Simulation summary

Calculations on the (001) surface of cesium tungstate (Pnma) with r2SCAN+rVV10 yield a surface energy of 0.3 J/m2.
Calculations on the (10-12) surface of Sc2Fe3Ru (P63/mmc) with r2SCAN+rVV10 yield a surface energy of 2.3 J/m2.
With r²SCAN, we obtain for the (0001) surface of Ti4GeC3 MAX phase a surface energy of 2.6 J/m2.
With r²SCAN, we obtain for the (211) surface of Ag16InB15Se32 (I-4) a surface energy of 0.3 J/m2.
Calculations on the (111) surface of B2 YRh (Pm-3m) with DFT-LDA yield a surface energy of 1.7 J/m2.
With r²SCAN, we obtain for the (131) surface of Ti3GeN (Cmcm) a surface energy of 2.1 J/m2.
Calculations on the (100) surface of TiSn4O10 (P-1) with r²SCAN yield a surface energy of 1.3 J/m2.
With r²SCAN, we obtain for the (010) surface of Hf3Co2Zn3 (Cmcm) a surface energy of 1.4 J/m2.